Within r2SCAN, cubic Ba2CaBiO6 in Fm-3m, no. 225 (remark: the crystal is unstable) is found to have an energy to give off O2 of -1.63 eV per molecule. NaTlO2 in R-3m was studied in r2SCAN, where its energy to give off O2 equals 3.22 eV per molecule and its mass that the first step gives off as O2 equals 6.2 %. orthorhombic CsAgO2 in Cmcm, no. 63 was studied in r2SCAN, where its energy to give off O2 equals 0.84 eV per molecule and its mass that the first step gives off as O2 equals 5.9 %. Within PBE, rhombohedral Ba2LuBiO6 in R-3, no. 148 (species: O2, start: crystal) is found to have an energy to give off O2 of 3.06 eV per molecule and a mass that the first step gives off as O2 of 2.1 %. tetragonal LiCuPO4 in I-4, no. 82 was studied in vdW-DF3-opt2 (remark: the crystal is unstable), where its energy to give off O2 equals 1.20 eV per molecule. Within r2SCAN+U, trigonal CeU2O6 in P-3m1, no. 164 (species: O2) is found to have an energy to give off O2 of 8.08 eV per molecule and a mass that the first step gives off as O2 of 1.0 %. cubic Ba2CaOsO6 in Fm-3m, no. 225 was studied in r2SCAN, where its energy to give off O2 equals 5.27 eV per molecule and its mass that the first step gives off as O2 equals 8.0 %. triclinic Na3BiCdO5 in P-1, no. 2 was studied in r2SCAN, where its energy to give off O2 equals 2.60 eV per molecule and its mass that the first step gives off as O2 equals 1.7 %. SrNdFeO4 in Cmcm was studied in r2SCAN+U (remark: the crystal is unstable), where its energy to give off O2 equals 5.74 eV per molecule. Within r2SCAN, CsTl2LaO5 in P4/mmm (remark: the crystal is unstable) is found to have an energy to give off O2 of 1.87 eV per molecule. Na5TlO4 in Pmmn was studied in r2SCAN (remark: the crystal is unstable), where its energy to give off O2 equals 3.37 eV per molecule. Within r2SCAN+U, monoclinic Cs2RbCrO4 in P2_1, no. 4 (remark: the crystal is unstable) is found to have an energy to give off O2 of 6.86 eV per molecule. Within a search for the first decomposition (r2SCAN+U), in part estimated by learned potentials, Cs2RbMnO4 in P21/m is found to have an energy to give off O2 of 5.58 eV per molecule and a mass that the first step gives off as O2 of 3.4 %. Sr2NdBiO6 in P21/c was studied in r2SCAN, where its energy to give off O2 equals 2.51 eV per molecule and its mass that the first step gives off as O2 equals 2.6 %. santarosaite (CuB2O4) was studied in r2SCAN, where its energy to give off O2 equals 3.85 eV per molecule and its mass that the first step gives off as O2 equals 10.7 %. tetragonal CuAl2O4 in I4_1/amd, no. 141 was studied in r2SCAN (remark: the crystal is unstable), where its energy to give off O2 equals 0.84 eV per molecule. Ba2ScPaO6 in Fm-3m was studied in r2SCAN, where its energy to give off O2 equals 11.95 eV per molecule and its mass that the first step gives off as O2 equals 11.1 %. orthorhombic ordered Sr0.5Ca0.5HfO3 in Pmn2_1, no. 31 (species: O2) was studied in r2SCAN, where its energy to give off O2 equals 11.81 eV per molecule and its mass that the first step gives off as O2 equals 5.1 %. Within r2SCAN, orthorhombic CaPtO3 in Cmcm, no. 63 (species: O2, start: crystal) is found to have an energy to give off O2 of 2.45 eV per molecule and a mass that the first step gives off as O2 of 5.7 %. orthorhombic NaIO3 in Pnma, no. 62 was studied in r2SCAN, where its energy to give off O2 equals 1.21 eV per molecule and its mass that the first step gives off as O2 equals 24.3 %. Within PBE, orthorhombic BaPbO3 in Imma, no. 74 (species: O2, start: crystal) is found to have an energy to give off O2 of 1.47 eV per molecule and a mass that the first step gives off as O2 of 1.4 %. Within r2SCAN, TlSr2O3Br in P-6m2 is found to have an energy to give off O2 of 2.77 eV per molecule and a mass that the first step gives off as O2 of 3.2 %. LiAc2BiO6 in P21/c was studied in r2SCAN, where its energy to give off O2 equals 2.02 eV per molecule and its mass that the first step gives off as O2 equals 1.0 %. Within vdW-DF3-opt2, monoclinic CuPO4 in C2/c, no. 15 (remark: the crystal is unstable) is found to have an energy to give off O2 of -0.69 eV per molecule. tetragonal NaRa2CuO4 in I4/mmm, no. 139 was studied in r2SCAN, where its energy to give off O2 equals 3.34 eV per molecule and its mass that the first step gives off as O2 equals 1.3 %. hexagonal RaPtO3 in P6_3mc, no. 186 was studied in vdW-DF3-opt2, where its energy to give off O2 equals 2.89 eV per molecule. Within r2SCAN, cubic TlBa2NbO6 in Fm-3m, no. 225 is found to have an energy to give off O2 of 2.86 eV per molecule and a mass that the first step gives off as O2 of 2.4 %. Within r2SCAN, TlLaO3 in P21/m (remark: the crystal is unstable) is found to have an energy to give off O2 of 0.90 eV per molecule. rhombohedral TlBa2SbO6 in R-3, no. 148 was studied in r2SCAN, where its energy to give off O2 equals 2.98 eV per molecule and its mass that the first step gives off as O2 equals 2.3 %. orthorhombic BaAgO2 in Cmcm, no. 63 was studied in r2SCAN (remark: the crystal is unstable), where its energy to give off O2 equals 0.54 eV per molecule. Within r2SCAN, double perovskite LiBa2ReO6 in Fm-3m, no. 225 is found to have an energy to give off O2 of 6.80 eV per molecule and a mass that the first step gives off as O2 of 9.9 %. monoclinic RbK4IO6 in Cm, no. 8 was studied in r2SCAN (remark: the crystal is unstable), where its energy to give off O2 equals 2.82 eV per molecule.